{"formula": "Mg3ZnSe4", "sg": "R-3m", "xc": "PET-OMAD-S (machine-learned potential)", "enthalpy of formation [eV atom⁻¹]": -1.04}
{"formula": "Zn2Au2LaMg", "sg": "P-3m1, No. 164", "xc": "PBEsol", "enthalpy of formation [eV atom⁻¹]": -0.55}
{"formula": "MgInBr2Cl", "sg": "P4/mmm", "xc": "HSE06", "enthalpy of formation [eV atom⁻¹]": -1.35}
{"formula": "SnMgPbSe3", "sg": "Imm2, No. 44", "xc": "mBEEF", "enthalpy of formation [eV atom⁻¹]": -0.68}
{"formula": "PtAgMo", "sg": "I4mm, No. 107", "xc": "rSCAN", "remark": "doubtful: it includes the strain energy of another functional's geometry", "enthalpy of formation [eV atom⁻¹]": 0.04}
{"formula": "ScIn2S4Br", "sg": "C2/m", "xc": "r2SCAN", "enthalpy of formation [eV atom⁻¹]": -1.09}
{"formula": "MgHf3As4", "sg": "Pm-3m", "xc": "MACE-MPA-0 (machine-learned potential)", "enthalpy of formation [eV atom⁻¹]": -0.86}
{"formula": "TlNaSe2", "sg": "R-3m, No. 166", "xc": "BEEF-vdW", "enthalpy of formation [eV atom⁻¹]": -0.51}
{"formula": "GaZnTi6", "sg": "Pm-3, No. 200", "xc": "PBEsol", "enthalpy of formation [eV atom⁻¹]": -0.26}
{"formula": "AuY2Ge", "sg": "Amm2, No. 38", "xc": "r²SCAN-L", "enthalpy of formation [eV atom⁻¹]": -0.91}
{"formula": "Al4Rh2Ru4NbTi", "sg": "C2/m, No. 12", "xc": "HSE06", "enthalpy of formation [eV atom⁻¹]": -1.03}
{"formula": "SiTeS", "sg": "Ima2, No. 46", "xc": "RPA@r²SCAN", "enthalpy of formation [eV atom⁻¹]": -0.44}
{"formula": "GaInB2As4", "sg": "Amm2, No. 38", "xc": "vdW-DF-C09", "remark": "doubtful: it includes the strain energy of another functional's geometry", "enthalpy of formation [eV atom⁻¹]": 0.11}
{"formula": "Au2Ca5O8", "sg": "I4/mmm, No. 139", "xc": "r²SCAN+rVV10", "enthalpy of formation [eV atom⁻¹]": -2.30}
{"formula": "Lu2BaO4", "sg": "Cmcm, No. 63", "xc": "r²SCAN+rVV10", "enthalpy of formation [eV atom⁻¹]": -3.61}
{"formula": "AlIn2Sc", "sg": "P4/mmm, No. 123", "xc": "PET-OMAD-S (machine-learned potential)", "enthalpy of formation [eV atom⁻¹]": -0.36}